DFT results

reaction Si(CH3)(OC(CF3)(CHC(CF3)(O)))* → hfac* + SiCH3* on Cu(111), hfac: hexafluoroacetylacetonate
functional: r2SCAN+rVV10//rev-vdW-DF2
remark: the same calculation in rev-vdW-DF2 missed its lab check
intrinsic activation energy of the surface step, from the adsorbed reactant: 0.80 eV

the reaction Al(CH3)3* → Al(CH3)2* + CH3* on Al/Ni-terminated NiAl(110) precovered with 7.5 Cl per nm², 0.94 nm² cell
functional: rev-vdW-DF2
remark: this method missed its lab check on clean surfaces' barriers
intrinsic activation energy of the surface step, from the adsorbed reactant: 0.62 eV
apparent activation barrier, referenced to the gas-phase reactant: 0.05 eV

the reaction SiN* → N* + Si* on Si-terminated PtSi(011) (axes b < a < c)
functional: RPBE//rev-vdW-DF2
remark: the surface itself rearranges
intrinsic activation energy of the surface step, from the adsorbed reactant: 1.47 eV

reaction Ta(CH3C(CH2)(CH3)N)* → Ta* + CH3C(CH2)(CH3)N* on N-terminated ε-TaN(10-11)
functional: rev-vdW-DF2
remark: this method missed its lab check
intrinsic activation energy of the surface step, from the adsorbed reactant: 1.16 eV

the reaction Ni(CH2CHCH)* → Ni* + CH2CHCH* on Ni-terminated δ-Ni2Si(100) (axes b < a < c)
functional: optB88-vdW//rev-vdW-DF2
remark: the same calculation in rev-vdW-DF2 missed its lab check; the saddle has no imaginary mode on a rigid slab
intrinsic activation energy of the surface step, from the adsorbed reactant: 0.36 eV

reaction cyclo[CH2CH2CHCHCH]* → CpH* + H* on Ni/Si-terminated NiSi(010) (axes b < a < c)
functional: rev-vdW-DF2
remark: this method missed its lab check
intrinsic activation energy of the surface step, from the adsorbed reactant: 0.35 eV

dissociation of adsorbed Nb(CH2)(CH3)2Cl2 into adsorbed Nb(CH3)2Cl2 and CH2 on the Si-terminated NbSi2(10-12) surface
functional: RPBE//rev-vdW-DF2
remark: a bond is so stretched that an adsorbate may be little more than its pieces; the barrier may be far too high, as the path may not begin at the reactant's lowest pose
intrinsic activation energy of the surface step, from the adsorbed reactant: 1.41 eV

reaction Al(CH3CH(CH2)CH3)2(iPr-amd)* → Al(CH3CH(CH2)CH3)2* + iPr-amd* on Al-terminated θ-CuAl2(001), iPr-amd: N,N'-diisopropylacetamidinate
functional: r2SCAN+rVV10//rev-vdW-DF2
remark: the same calculation in rev-vdW-DF2 missed its lab check
intrinsic activation energy of the surface step, from the adsorbed reactant: 0.48 eV
apparent activation barrier, referenced to the gas-phase reactant: -0.62 eV

reaction Rh(acac)(cod)* → Rh(cod)* + acac* on Rh(111), acac: acetylacetonate, cod: 1,5-cyclooctadiene
functional: RPBE//rev-vdW-DF2
remark: the reactant is unbound in this method, so this means little
intrinsic activation energy of the surface step, from the adsorbed reactant: 0.08 eV

N2H4* → NH2NH* + H* on Mo(110) precovered with 8.0 O/nm², A = 1.12 nm²
functional: r2SCAN+rVV10//rev-vdW-DF2
remark: the same calculation in rev-vdW-DF2 missed its lab check on clean surfaces' barriers; the barrier may be too high, as the path starts above the reactants' lowest state
intrinsic activation energy of the surface step, from the adsorbed reactant: 1.04 eV
Ea,rev (from separately adsorbed products): 1.88 eV
change in transition-state energy from the clean surface, with both energies relative to the gas: 0.46 eV

CH3CH(ads) → CH2CH(ads) + H(ads) on CoSi(100) with mixed Co/Si termination
functional: optB88-vdW//rev-vdW-DF2
remark: the same calculation in rev-vdW-DF2 missed its lab check
intrinsic activation energy of the surface step, from the adsorbed reactant: 0.28 eV

reaction Ir(C2H4)2(Cp)* → Ir(cyclo[CCHCHCHCH])(C2H4)2* + H* on Ir(211) precovered with 5.5 H per nm², surface cell area 1.82 nm²
functional: RPBE//rev-vdW-DF2
remark: the reactant is unbound in this method, so this means little
intrinsic activation energy of the surface step, from the adsorbed reactant: 1.00 eV

reaction HiPr-amd* → iPr-amd* + H* on Si-terminated CoSi2(111), HiPr-amd: N,N'-diisopropylacetamidine, iPr-amd: N,N'-diisopropylacetamidinate
functional: r2SCAN+rVV10//rev-vdW-DF2
remark: the same calculation in rev-vdW-DF2 missed its lab check; the barrier may be too low, as DFT didn't follow the whole path
intrinsic activation energy of the surface step, from the adsorbed reactant: 0.91 eV
apparent activation barrier, referenced to the gas-phase reactant: -0.85 eV

dissociation of adsorbed CH3CH2CH into CH3CH2C* and H* on Si-terminated Mo3Si(110)
functional: r2SCAN+rVV10//rev-vdW-DF2
remark: the same calculation in rev-vdW-DF2 missed its lab check
intrinsic activation energy of the surface step, from the adsorbed reactant: 0.48 eV

surface step cyclo[CH(SiH)CHCHCHCH]* → (Cp)* + SiH* on the Ru/Si-terminated CsCl-type RuSi(110) surface
functional: RPBE//rev-vdW-DF2
remark: the saddle has no imaginary mode on a rigid slab
intrinsic activation energy of the surface step, from the adsorbed reactant: 0.71 eV

SiF2* → SiF* + F* on Ru(0001)
functional: r2SCAN+rVV10//rev-vdW-DF2
remark: the same calculation in rev-vdW-DF2 missed its lab check
intrinsic activation energy of the surface step, from the adsorbed reactant: 1.07 eV
apparent activation barrier, referenced to the gas-phase reactant: -2.23 eV